compound	space group	system	method	remark	result
B2NP	Pmc2_1	under biaxial strain of -1.2% in the (100) plane	DD-r2SCANH	-	computed bandgap 1.73 eV
calcium silver bismuth oxide CaAgBiO4	I-4	-	DFT-PBEsol	-	formation energy per atom -1.10 eV/atom
potassium lead bromide K2PbBr4	C2/m	-	DFT-HSE06	-	mean distance between the lead site and the 6 closest atoms 3.048 angstrom
ordered Zn0.5Hg0.5Se	P3m1	-	DFT-HSE06	without LO-TO splitting	ω_max(Γ) 221 cm^-1
Zr6CuGa	Pm-3	-	rSCAN	-	formation energy per atom -0.18 eV/atom
Ni3O4	Cmmm	-	DFT-HSE06	not the ground state; doubtful: it relaxed to a cell whose proportions differ from the given one's by over 8%	formation energy per atom -0.62 eV/atom
Ti-Cu-Pt compound TiCuPt	P6_3/mmc	-	DFT-r2SCAN	-	ρλ figure of merit for c-axis transport 6.211 10⁻¹⁶ Ω m²
lithium iron zirconium oxide LiFeZr2O6	R3	-	DFT-HSE06	without LO-TO splitting	ω_max(Γ) 716 cm^-1
Zr-Ru-Ir compound ZrRuIr6	P4/mmm	-	DFT-PBEsol	-	formation energy per atom -0.32 eV/atom
ordered Cs0.5Rb0.5KAuSb	Pm	under biaxial strain of -1% in the (001) plane	DFT-r2SCAN	without LO-TO splitting	ω_max(Γ) 176 cm^-1
ordered TlGaSTe0.5Se0.5	Pm	-	DFT-PBEsol	doubtful: the gap is so narrow that the bands may be inverted	average electron effective mass 0.17 m0
tetragonal scheelite LuNbO4	-	-	DFT-HSE06	-	density ρ 7.662 g cm⁻³; mean nearest-neighbour (NN) spacing 1.936 angstrom; cell parameter a 5.145 angstrom; cell length c 10.87 angstrom; mean Nb–neighbor distance (4 nearest neighbors) 1.863 angstrom
Sc-Pt-Cu compound ScPtCu	Cmcm	-	HSE03	-	computed bandgap 0.00 eV
ordered HgSe0.5S0.5	C2/m	with the lattice vectors of Pb2SeS	DFT-HSE06	-	computed smallest direct gap 0.491 eV
Ta-W-Ru compound Ta2WRu	Fm-3m	-	rSCAN	-	near-Fermi-level density of states (DOS, window half-width ≈ 0.2 eV) 0.311 states/eV per atom; mean Fermi velocity ⟨vF⟩ 4.539 10⁵ m/s
beryllium silver titanium selenide BeAg2TiSe4	I-4	-	DFT-r2SCAN	-	harmonic mean of the directional hole effective masses 1.183 m0